First-principles data

KB6 (Pm-3m), structure optimized with r2SCAN by r²SCAN + Boltzmann transport with a constant mean free path (remark: this method missed its lab check) → ordinary low-field Hall coefficient RH at 295 K (negative for electrons) 3.50 ×10⁻¹⁰ m³/C
CaCu5-type LaCu5 (P6/mmm), structure optimized with r2SCAN by r²SCAN + Boltzmann transport with a constant relaxation time (remark: this method missed its lab check on Hall coefficients for a constant mean free path; a component's sign depends on the scattering that is assumed; so anisotropic that a polycrystal's value can lie far from the mean) → ordinary Hall coefficient for B ∥ a and ωcτ ≪ 1 at 295 K (RH < 0 for electrons) 0.386 ×10⁻¹⁰ m³/C, RH (ordinary, B → 0, B ∥ c, T = 295 K, negative if electron-like) -9.83 ×10⁻¹⁰ m³/C, orientation-averaged normal Hall coefficient at 295 K (low field, negative for n-type conduction) -3.02 ×10⁻¹⁰ m³/C
Zr7As4 (C2/m), structure optimized with r2SCAN, axes chosen so that a > c > b by PBEsol + Boltzmann transport with a constant mean free path (remark: the same calculation in r2SCAN missed its lab check; a component's sign depends on the scattering that is assumed; so anisotropic that a polycrystal's value can lie far from the mean) → orientation-averaged normal Hall coefficient at 295 K (low field, negative for n-type conduction) 0.307 ×10⁻¹⁰ m³/C
TiPdGe (Pnma), r2SCAN structure, axes b < a < c by LAK + Boltzmann transport with a constant mean free path (remark: the same calculation in r2SCAN missed its lab check; its Fermi surface is small, so slight doping could change this greatly) → ordinary Hall coefficient for B ∥ a and ωcτ ≪ 1 at 295 K (RH < 0 for electrons) -5.24 ×10⁻¹⁰ m³/C, low-field ordinary Hall constant at 295 K for a field applied along the b direction (positive if hole-like) 107 ×10⁻¹⁰ m³/C, RH (ordinary, B → 0, B ∥ c, T = 295 K, negative if electron-like) 43.3 ×10⁻¹⁰ m³/C, orientation-averaged normal Hall coefficient at 295 K (low field, negative for n-type conduction) 48.2 ×10⁻¹⁰ m³/C
Sc3PbC (Pm-3m), structure optimized with r2SCAN by HSE06 + Boltzmann transport with a constant mean free path (remark: the same calculation in r2SCAN missed its lab check) → ordinary low-field Hall coefficient RH at 295 K (negative for electrons) -4.17 ×10⁻¹⁰ m³/C
LiCu2P2 (I4/mmm), structure optimized with r2SCAN by LAK + Boltzmann transport with a constant mean free path (remark: the same calculation in r2SCAN missed its lab check) → ordinary Hall coefficient for B ∥ a and ωcτ ≪ 1 at 295 K (RH < 0 for electrons) 2.69 ×10⁻¹⁰ m³/C, RH (ordinary, B → 0, B ∥ c, T = 295 K, negative if electron-like) 1.60 ×10⁻¹⁰ m³/C, orientation-averaged normal Hall coefficient at 295 K (low field, negative for n-type conduction) 2.33 ×10⁻¹⁰ m³/C
Zr5AgIn3 (P63/mcm), structure optimized with r2SCAN by r²SCAN+SOC + Boltzmann transport with a constant relaxation time (remark: the same calculation in r2SCAN missed its lab check on Hall coefficients for a constant mean free path; a component's sign depends on the scattering that is assumed; so anisotropic that a polycrystal's value can lie far from the mean) → ordinary Hall coefficient for B ∥ a and ωcτ ≪ 1 at 295 K (RH < 0 for electrons) -2.17 ×10⁻¹⁰ m³/C, RH (ordinary, B → 0, B ∥ c, T = 295 K, negative if electron-like) 13.2 ×10⁻¹⁰ m³/C, orientation-averaged normal Hall coefficient at 295 K (low field, negative for n-type conduction) 2.94 ×10⁻¹⁰ m³/C
PbTaSe2 (P-6m2) by PBEsol + Boltzmann transport with electron-phonon scattering (remark: the same calculation in r2SCAN missed its lab check on Hall coefficients for a constant mean free path; the lattice has imaginary phonons at 295 K in one or more functionals; so anisotropic that a polycrystal's value can lie far from the mean) → ordinary Hall coefficient for B ∥ a and ωcτ ≪ 1 at 295 K (RH < 0 for electrons) 2.53 ×10⁻¹⁰ m³/C, RH (ordinary, B → 0, B ∥ c, T = 295 K, negative if electron-like) 1.13 ×10⁻¹⁰ m³/C, orientation-averaged normal Hall coefficient at 295 K (low field, negative for n-type conduction) 2.06 ×10⁻¹⁰ m³/C, phonon-limited μH at 295 K (from directional averages) 5.0 cm²/(V s)
Sc3RuC4 (Immm), r2SCAN structure, axes a < b < c by HSE06 + Boltzmann transport with a constant mean free path (remark: the same calculation in r2SCAN missed its lab check; the lattice has imaginary phonons at 295 K in one or more functionals; the mean Hall coefficient's sign depends on the scattering that is assumed; so anisotropic that a polycrystal's value can lie far from the mean) → ordinary Hall coefficient for B ∥ a and ωcτ ≪ 1 at 295 K (RH < 0 for electrons) -4.94 ×10⁻¹⁰ m³/C, low-field ordinary Hall constant at 295 K for a field applied along the b direction (positive if hole-like) 2.17 ×10⁻¹⁰ m³/C, RH (ordinary, B → 0, B ∥ c, T = 295 K, negative if electron-like) 0.154 ×10⁻¹⁰ m³/C, orientation-averaged normal Hall coefficient at 295 K (low field, negative for n-type conduction) -0.869 ×10⁻¹⁰ m³/C
B2 LuIr (Pm-3m), structure optimized with r2SCAN by r²SCAN + Boltzmann transport with a constant mean free path (remark: this method missed its lab check; the mean Hall coefficient's sign depends on the scattering that is assumed; the bands' parts of the mean Hall coefficient nearly cancel, so unequal scattering could change even its sign) → ordinary low-field Hall coefficient RH at 295 K (negative for electrons) -0.549 ×10⁻¹⁰ m³/C
Ca3Hg2 (P4/mbm), structure optimized with r2SCAN by PBEsol + Boltzmann transport with a constant relaxation time (remark: the same calculation in r2SCAN missed its lab check on Hall coefficients for a constant mean free path) → ordinary Hall coefficient for B ∥ a and ωcτ ≪ 1 at 295 K (RH < 0 for electrons) -0.375 ×10⁻¹⁰ m³/C, RH (ordinary, B → 0, B ∥ c, T = 295 K, negative if electron-like) 5.43 ×10⁻¹⁰ m³/C, orientation-averaged normal Hall coefficient at 295 K (low field, negative for n-type conduction) 1.56 ×10⁻¹⁰ m³/C
CuS2 (Pa-3), r2SCAN structure by PBEsol + Boltzmann transport with a constant mean free path (remark: the same calculation in r2SCAN missed its lab check) → ordinary low-field Hall coefficient RH at 295 K (negative for electrons) 1.95 ×10⁻¹⁰ m³/C
OsAl (Pm-3m), structure optimized with r2SCAN by r²SCAN+SOC + Boltzmann transport with a constant mean free path (remark: the same calculation in r2SCAN missed its lab check) → ordinary low-field Hall coefficient RH at 295 K (negative for electrons) 1.37 ×10⁻¹⁰ m³/C
Y2MgCu2 (P4/mbm), structure optimized with r2SCAN by HSE06 + Boltzmann transport with a constant relaxation time (remark: the same calculation in r2SCAN missed its lab check on Hall coefficients for a constant mean free path; the mean Hall coefficient's sign depends on the scattering that is assumed) → ordinary Hall coefficient for B ∥ a and ωcτ ≪ 1 at 295 K (RH < 0 for electrons) 0.405 ×10⁻¹⁰ m³/C, RH (ordinary, B → 0, B ∥ c, T = 295 K, negative if electron-like) 0.978 ×10⁻¹⁰ m³/C, orientation-averaged normal Hall coefficient at 295 K (low field, negative for n-type conduction) 0.596 ×10⁻¹⁰ m³/C
β1-NiZn (P4/mmm), structure optimized with r2SCAN by HSE06 + Boltzmann transport with a constant mean free path (remark: the same calculation in r2SCAN missed its lab check; so anisotropic that a polycrystal's value can lie far from the mean) → ordinary Hall coefficient for B ∥ a and ωcτ ≪ 1 at 295 K (RH < 0 for electrons) -0.272 ×10⁻¹⁰ m³/C, RH (ordinary, B → 0, B ∥ c, T = 295 K, negative if electron-like) 1.43 ×10⁻¹⁰ m³/C, orientation-averaged normal Hall coefficient at 295 K (low field, negative for n-type conduction) 0.295 ×10⁻¹⁰ m³/C
Ni2CuSn (Fm-3m), r2SCAN structure by r²SCAN + Boltzmann transport with a constant mean free path (remark: this method missed its lab check; the lattice has imaginary phonons at 295 K in one or more functionals; the bands' parts of the mean Hall coefficient nearly cancel, so unequal scattering could change even its sign) → ordinary low-field Hall coefficient RH at 295 K (negative for electrons) 0.090 ×10⁻¹⁰ m³/C
LuCoC2 (Amm2), r2SCAN-relaxed structure, a < b < c by r²SCAN+SOC + Boltzmann transport with a constant mean free path (remark: the same calculation in r2SCAN missed its lab check; a component's sign depends on the scattering that is assumed; so anisotropic that a polycrystal's value can lie far from the mean) → ordinary Hall coefficient for B ∥ a and ωcτ ≪ 1 at 295 K (RH < 0 for electrons) 8.04 ×10⁻¹⁰ m³/C, low-field ordinary Hall constant at 295 K for a field applied along the b direction (positive if hole-like) 1.70 ×10⁻¹⁰ m³/C, RH (ordinary, B → 0, B ∥ c, T = 295 K, negative if electron-like) -6.05 ×10⁻¹⁰ m³/C, orientation-averaged normal Hall coefficient at 295 K (low field, negative for n-type conduction) 1.23 ×10⁻¹⁰ m³/C
ScRhSi2 (Pnma), relaxed using the r2SCAN functional, b the shortest axis and c the longest by LAK + Boltzmann transport with a constant mean free path (remark: the same calculation in r2SCAN missed its lab check; may not be converged; so anisotropic that a polycrystal's value can lie far from the mean) → ordinary Hall coefficient for B ∥ a and ωcτ ≪ 1 at 295 K (RH < 0 for electrons) -8.59 ×10⁻¹⁰ m³/C, low-field ordinary Hall constant at 295 K for a field applied along the b direction (positive if hole-like) 0.208 ×10⁻¹⁰ m³/C, RH (ordinary, B → 0, B ∥ c, T = 295 K, negative if electron-like) 12.4 ×10⁻¹⁰ m³/C, orientation-averaged normal Hall coefficient at 295 K (low field, negative for n-type conduction) 1.33 ×10⁻¹⁰ m³/C
Pt3Tl2 (P63/mmc), structure optimized with r2SCAN by LAK + Boltzmann transport with a constant mean free path (remark: the same calculation in r2SCAN missed its lab check; the mean Hall coefficient's sign depends on the scattering that is assumed) → ordinary Hall coefficient for B ∥ a and ωcτ ≪ 1 at 295 K (RH < 0 for electrons) -11.8 ×10⁻¹⁰ m³/C, RH (ordinary, B → 0, B ∥ c, T = 295 K, negative if electron-like) 49.2 ×10⁻¹⁰ m³/C, orientation-averaged normal Hall coefficient at 295 K (low field, negative for n-type conduction) 8.53 ×10⁻¹⁰ m³/C
Au2Be (I4/mmm), structure optimized with r2SCAN by LAK + Boltzmann transport with a constant mean free path (remark: the same calculation in r2SCAN missed its lab check; the mean Hall coefficient's sign depends on the scattering that is assumed) → ordinary Hall coefficient for B ∥ a and ωcτ ≪ 1 at 295 K (RH < 0 for electrons) -0.543 ×10⁻¹⁰ m³/C, RH (ordinary, B → 0, B ∥ c, T = 295 K, negative if electron-like) 0.162 ×10⁻¹⁰ m³/C, orientation-averaged normal Hall coefficient at 295 K (low field, negative for n-type conduction) -0.308 ×10⁻¹⁰ m³/C
Pt13In9 (C2/m), structure optimized with r2SCAN, axes chosen so that a > c > b by PBEsol + Boltzmann transport with a constant mean free path (remark: the same calculation in r2SCAN missed its lab check; the mean Hall coefficient's sign depends on the scattering that is assumed) → orientation-averaged normal Hall coefficient at 295 K (low field, negative for n-type conduction) -1.53 ×10⁻¹⁰ m³/C
LaRuSi3 (I4mm), structure optimized with r2SCAN by PBEsol + Boltzmann transport with a constant relaxation time (remark: the same calculation in r2SCAN missed its lab check on Hall coefficients for a constant mean free path) → ordinary Hall coefficient for B ∥ a and ωcτ ≪ 1 at 295 K (RH < 0 for electrons) 1.08 ×10⁻¹⁰ m³/C, RH (ordinary, B → 0, B ∥ c, T = 295 K, negative if electron-like) 1.91 ×10⁻¹⁰ m³/C, orientation-averaged normal Hall coefficient at 295 K (low field, negative for n-type conduction) 1.35 ×10⁻¹⁰ m³/C
LuAg2 (I4/mmm) by r²SCAN + Boltzmann transport with electron-phonon scattering (remark: this method missed its lab check on Hall coefficients for a constant mean free path) → ordinary Hall coefficient for B ∥ a and ωcτ ≪ 1 at 295 K (RH < 0 for electrons) -3.18 ×10⁻¹⁰ m³/C, RH (ordinary, B → 0, B ∥ c, T = 295 K, negative if electron-like) 0.998 ×10⁻¹⁰ m³/C, orientation-averaged normal Hall coefficient at 295 K (low field, negative for n-type conduction) -1.79 ×10⁻¹⁰ m³/C, phonon-limited μH at 295 K (from directional averages) 24 cm²/(V s)
IrIn3 (Pnma), r2SCAN-relaxed structure, c < a < b by PBEsol + Boltzmann transport with a constant mean free path (remark: the same calculation in r2SCAN missed its lab check) → ordinary Hall coefficient for B ∥ a and ωcτ ≪ 1 at 295 K (RH < 0 for electrons) 0.414 ×10⁻¹⁰ m³/C, low-field ordinary Hall constant at 295 K for a field applied along the b direction (positive if hole-like) 2.28 ×10⁻¹⁰ m³/C, RH (ordinary, B → 0, B ∥ c, T = 295 K, negative if electron-like) 3.22 ×10⁻¹⁰ m³/C, orientation-averaged normal Hall coefficient at 295 K (low field, negative for n-type conduction) 1.97 ×10⁻¹⁰ m³/C
IrCuB (Fdd2), r2SCAN-relaxed structure, c < a < b by LAK + Boltzmann transport with a constant relaxation time (remark: the same calculation in r2SCAN missed its lab check on Hall coefficients for a constant mean free path) → ordinary Hall coefficient for B ∥ a and ωcτ ≪ 1 at 295 K (RH < 0 for electrons) 3.32 ×10⁻¹⁰ m³/C, low-field ordinary Hall constant at 295 K for a field applied along the b direction (positive if hole-like) -3.80 ×10⁻¹⁰ m³/C, RH (ordinary, B → 0, B ∥ c, T = 295 K, negative if electron-like) 1.13 ×10⁻¹⁰ m³/C, orientation-averaged normal Hall coefficient at 295 K (low field, negative for n-type conduction) 0.216 ×10⁻¹⁰ m³/C
Ba2Cu3P4 (Ibam), r2SCAN-relaxed structure, c < a < b by LAK + Boltzmann transport with a constant relaxation time (remark: the same calculation in r2SCAN missed its lab check on Hall coefficients for a constant mean free path) → ordinary Hall coefficient for B ∥ a and ωcτ ≪ 1 at 295 K (RH < 0 for electrons) 8.77 ×10⁻¹⁰ m³/C, low-field ordinary Hall constant at 295 K for a field applied along the b direction (positive if hole-like) 10.6 ×10⁻¹⁰ m³/C, RH (ordinary, B → 0, B ∥ c, T = 295 K, negative if electron-like) 11.3 ×10⁻¹⁰ m³/C, orientation-averaged normal Hall coefficient at 295 K (low field, negative for n-type conduction) 10.2 ×10⁻¹⁰ m³/C
SrNi5P3 (Cmcm), r2SCAN cell and atomic positions, with b > c > a by HSE06 + Boltzmann transport with a constant mean free path (remark: the same calculation in r2SCAN missed its lab check; a component's sign depends on the scattering that is assumed) → ordinary Hall coefficient for B ∥ a and ωcτ ≪ 1 at 295 K (RH < 0 for electrons) 1.85 ×10⁻¹⁰ m³/C, low-field ordinary Hall constant at 295 K for a field applied along the b direction (positive if hole-like) -0.293 ×10⁻¹⁰ m³/C, RH (ordinary, B → 0, B ∥ c, T = 295 K, negative if electron-like) 2.81 ×10⁻¹⁰ m³/C, orientation-averaged normal Hall coefficient at 295 K (low field, negative for n-type conduction) 1.45 ×10⁻¹⁰ m³/C
CaZn5 (P6/mmm), structure optimized with r2SCAN by HSE06 + Boltzmann transport with a constant relaxation time (remark: the same calculation in r2SCAN missed its lab check on Hall coefficients for a constant mean free path) → ordinary Hall coefficient for B ∥ a and ωcτ ≪ 1 at 295 K (RH < 0 for electrons) 0.798 ×10⁻¹⁰ m³/C, RH (ordinary, B → 0, B ∥ c, T = 295 K, negative if electron-like) 1.15 ×10⁻¹⁰ m³/C, orientation-averaged normal Hall coefficient at 295 K (low field, negative for n-type conduction) 0.915 ×10⁻¹⁰ m³/C
pašavaite (Pd3Pb2Te2), r2SCAN cell and atomic positions, with b > c > a by r²SCAN+SOC + Boltzmann transport with a constant mean free path (remark: the same calculation in r2SCAN missed its lab check) → ordinary Hall coefficient for B ∥ a and ωcτ ≪ 1 at 295 K (RH < 0 for electrons) 2.71 ×10⁻¹⁰ m³/C, low-field ordinary Hall constant at 295 K for a field applied along the b direction (positive if hole-like) -6.68 ×10⁻¹⁰ m³/C, RH (ordinary, B → 0, B ∥ c, T = 295 K, negative if electron-like) -5.83 ×10⁻¹⁰ m³/C, orientation-averaged normal Hall coefficient at 295 K (low field, negative for n-type conduction) -3.27 ×10⁻¹⁰ m³/C
beta-ZrSi (Cmcm), r2SCAN structure, axes c < a < b by r²SCAN + Boltzmann transport with a constant mean free path (remark: this method missed its lab check; a component's sign depends on the scattering that is assumed) → ordinary Hall coefficient for B ∥ a and ωcτ ≪ 1 at 295 K (RH < 0 for electrons) -12.1 ×10⁻¹⁰ m³/C, low-field ordinary Hall constant at 295 K for a field applied along the b direction (positive if hole-like) -0.194 ×10⁻¹⁰ m³/C, RH (ordinary, B → 0, B ∥ c, T = 295 K, negative if electron-like) -18.0 ×10⁻¹⁰ m³/C, orientation-averaged normal Hall coefficient at 295 K (low field, negative for n-type conduction) -10.1 ×10⁻¹⁰ m³/C
Ba3Ga2Al3 (P63/mmc), structure optimized with r2SCAN by HSE06 + Boltzmann transport with a constant mean free path (remark: the same calculation in r2SCAN missed its lab check; a component's sign depends on the scattering that is assumed) → ordinary Hall coefficient for B ∥ a and ωcτ ≪ 1 at 295 K (RH < 0 for electrons) 10.6 ×10⁻¹⁰ m³/C, RH (ordinary, B → 0, B ∥ c, T = 295 K, negative if electron-like) 6.42 ×10⁻¹⁰ m³/C, orientation-averaged normal Hall coefficient at 295 K (low field, negative for n-type conduction) 9.20 ×10⁻¹⁰ m³/C
orthorhombic ZrRuP, relaxed using the r2SCAN functional, b the shortest axis and c the longest by r²SCAN+SOC + Boltzmann transport with a constant relaxation time (remark: the same calculation in r2SCAN missed its lab check on Hall coefficients for a constant mean free path) → ordinary Hall coefficient for B ∥ a and ωcτ ≪ 1 at 295 K (RH < 0 for electrons) -0.941 ×10⁻¹⁰ m³/C, low-field ordinary Hall constant at 295 K for a field applied along the b direction (positive if hole-like) 0.005 ×10⁻¹⁰ m³/C, RH (ordinary, B → 0, B ∥ c, T = 295 K, negative if electron-like) -0.449 ×10⁻¹⁰ m³/C, orientation-averaged normal Hall coefficient at 295 K (low field, negative for n-type conduction) -0.462 ×10⁻¹⁰ m³/C